Crystal; Space group; Case; Method; Remark; Change in the work of rigid separation from the pure host value, per tin atom [eV]; Critical stress σc for rigid cleavage, estimated at the r²SCAN peak-stress opening [GPa]; Relative change in cohesive strength vs. the pure crystal (estimated at the r2SCAN peak-stress separation) [%]
Ge; Fd-3m; cleavage through a sheet of Sn on Ge sites in the (111) plane, 1.79 Sn per nm² or 1 per 4 primitive cells of the plane, neutral cell, cut between atomic planes 2.46 Å apart; PBEsol on rescaled r2SCAN geometries; not checked against measurements; -0.21; 15.4; -2.7